## a stack of monoclinic HfO2(010) between W(110) electrodes with 5.6 more O per nm², interface 2
HSE06 hybrid DFT results
remark: one small model of the interface; this method failed its lab check
barrier for electron emission from the metal Fermi level to the oxide conduction band edge: 1.95 eV

## stack of monoclinic HfO2(010) between TiN(001) electrodes, interface number 1
LAK results
remark: one small model of the interface; the same calculation in HSE06 failed its lab check
barrier for electron emission from the metal Fermi level to the oxide conduction band edge: 0.82 eV